BaAu3Si (space group No. 107), neutral Au vacancy defect (9-fold site), supercell of 25 atoms by r2SCAN+SOC → density of states within about 0.4 eV of the Fermi energy 0.374 states/eV per atom
TaMo2 (space group No. 123), neutral Mo vacancy defect (next to 10 Mo and 4 Ta), Ta-rich environment, 24 atoms per supercell by PET-OMat-S (machine-learned potential) → formation energy E_f 3.1 eV
Rb2KAt3 (space group P-3m1), (11-20) surface, 10.4 Å film by HSE06 → CBM depth below vacuum 2.0 eV
RhTeBr, S atom occupying a Br lattice site in a sheet, 1 in every 12 substituted by HSE06 → calculated max. energy gap near EF 1.054 eV, calculated HOMO-LUMO gap 1.054 eV, total magnetization of the cell 1 Bohr magnetons, largest atomic spin magnetic moment 0.363 Bohr magnetons
Au2CuSn3 (11-20) surface (space group No. 182), d_slab = 7.4 Å by r2SCAN (remark: doubtful) → density of states within about 0.2 eV of the Fermi energy 0.568 states/eV per atom
KNbO3 (space group No. 38), Cs atom occupying a K lattice site, 1 in every 6 substituted by HSE06 → calculated max. energy gap near EF 3.820 eV, calculated HOMO-LUMO gap 3.820 eV
Hf8Si (space group No. 139) by optB86b-vdW → density of states within about 0.4 eV of the Fermi energy 1.016 states/eV per atom
Mn3P, thin film exposing the (001) face, about 9 Å thick, with iron in place of the outermost manganese by PBEsol (remark: doubtful) → average nearest-neighbor distance 2.270 Å, thickness between the outermost atoms 7.041 Å, nearest-neighbour separation between a substitutional atom and the host film 2.288 Å
In7P6As (space group No. 5), neutral H interstitial defect, supercell of 28 atoms by LDA → calculated max. energy gap near EF 0.270 eV, calculated HOMO-LUMO gap 0.000 eV
SrAgBi (11-20) surface (space group No. 186), d_slab = 9.8 Å by HSE06 → calculated band gap 0.4 eV
HfTiSi2O8 (001) surface (space group No. 71), d_slab = 9.6 Å by HISS → CBM depth below vacuum 5.4 eV
Mg2CdZnSe4 (010) surface (space group No. 8), d_slab = 8.3 Å by r2SCAN+D3(BJ) → E_vac − E_VBM 6.3 eV
Co5Pd (space group P4/mmm), (110) surface, 7.2 Å film by MS-B86bl → magnetization M 1.6 μ_B/atom
IrCuAl6 (space group P4/mmm), Mn substituting for Cu, 1 in 4 by HSE12 (remark: doubtful) → total magnetization of the cell 3.804 Bohr magnetons
Ti2WSi2 (space group No. 127) by vdW-DF-cx (remark: doubtful: it includes the strain energy of another functional's geometry) → formation enthalpy -0.7 eV/atom
ordered Zr0.5Ti0.5Te2 (space group No. 10), Bi atom occupying a Te lattice site (next to 1 Ti and 2 Zr), 1 in every 16 substituted by LDA → substitution energy E_sub 1.3 eV